Computed values

r2SCAN+rVV10 with HSE06 band edges run on rhombohedral KTbS2(10-11) with a monoclinic Cu2GeS3(010) overlayer (remark: 4f levels left out) finished: valence band offset E_v(Cu2GeS3) − E_v(KTbS2) = 1.29 eV, conduction band offset E_c(Cu2GeS3) − E_c(KTbS2) = -0.617 eV
r2SCAN+rVV10 run on Fm-3m Au(100) on Pnma TaVO5(100) finished: minimum distance across the interface d_min = 2.36 Å, interfacial dipole shift = -0.651 eV
r2SCAN with HSE06 band edges run on film of BaSi on SiGe(110) finished: electron Schottky barrier = 0.685 eV, hole Schottky barrier = 0.349 eV
r2SCAN+rVV10 run on face-centered cubic Pt(111)/cubic HfW2(111) finished: work per unit area to separate the interface into two free surfaces = 5.98 J m-2, minimum distance across the interface d_min = 2.70 Å, contact potential across the interface = 0.683 eV
r2SCAN+rVV10 run on tetragonal TaO2(100)/quartz-type AlAsO4(0001) finished: minimum distance across the interface d_min = 1.76 Å, interfacial dipole shift = 0.981 eV
r2SCAN+rVV10 run on rhombohedral Bi2Te2Se(0001)/β-BaO2H2(001) finished: work per unit area to separate the interface into two free surfaces = 0.245 J m-2, minimum distance across the interface d_min = 3.21 Å, interfacial dipole shift = 0.291 eV
r2SCAN+rVV10 run on P63/mmc AuSn(0001) on P63/mmc Hf(0001), fit 2 finished: work per unit area to separate the interface into two free surfaces = 3.06 J m-2, minimum distance across the interface d_min = 2.74 Å, contact potential across the interface = -0.273 eV
r2SCAN+rVV10 run on trigonal Ti3O(0001)/hexagonal CaIn2P2(0001) finished: minimum distance across the interface d_min = 2.59 Å, interfacial dipole shift = 0.230 eV
r2SCAN run on amorphous Al0.7Zr0.3O1.65 on a GaN substrate (remark: a learned potential made the glass) finished: insulator density = 3.71 g cm⁻³, insulator ε_∞ = 3.22
HSE06 + spin-orbit coupling run on GaP/In0.0625Ga0.9375As0.1875P0.8125 on GaP(001) finished: conduction band offset E_c(In0.0625Ga0.9375As0.1875P0.8125) − E_c(GaP) = -0.0363 eV, valence band offset E_v(GaP) − E_v(In0.0625Ga0.9375As0.1875P0.8125) = -0.206 eV, calculated E_g(GaP) = 2.22 eV, calculated E_g(In0.0625Ga0.9375As0.1875P0.8125) = 1.98 eV
r2SCAN+rVV10 run on I41/amd Sn(110) on Cmcm ZrSi(111) finished: work per unit area to separate the interface into two free surfaces = 1.77 J m-2, minimum distance across the interface d_min = 2.85 Å, contact potential across the interface = 0.353 eV
r2SCAN+rVV10 run on rhombohedral NiCl2(0001)/cubic BaSnO3(100) finished: work per unit area to separate the interface into two free surfaces = 0.361 J m-2, minimum distance across the interface d_min = 3.06 Å, interfacial dipole shift = -0.402 eV